## monoclinic HfO2, ruthenium at the hafnium position (RuHf), M_tot = 1 μ_B at q = -1, M_tot = 0 μ_B at q = -2
r2SCAN results
remark: the host also self-traps holes; such barriers missed their lab check, and real ones can be far lower
activation barrier for capture of a hole at charge -2, Marcus model: 1.86 eV

## Si, complex formed by substitutional platinum and hydrogen at an interstitial site (Pt_{Si}–H_{i}), M_tot = 1 μ_B at q = 0, M_tot = 0 μ_B at q = -1
DD-r2SCAN results
remark: the spin is unsure; other motions may carry the capture; such barriers missed their lab check, and real ones can be far lower
activation barrier for capture of an electron at charge 0, Marcus model: 0.18 eV